crystal & symmetry & system & theory & remark & result \\
\hline
Ti3RhAl3Sn2 & P-62m & on the lattice of Sc3RhAl3Sn2 & r2SCAN+D3(BJ) & - & net magnetization 0.3 μB per atom \\
CaLa$_{2}$InN & P4/mmm & with the lattice vectors of SrLa$_{2}$InN & r2SCAN meta-GGA & doubtful & ρ$_{ab}$ (phonon-limited, 300 K) 100.3 micro-ohm cm; c-axis ρ$_{e}$-ph at 300 K 93.90 micro-ohm cm; electron-phonon coupling constant λ 0.339; average distance an electron travels between collisions at 300 K 5.842 nm \\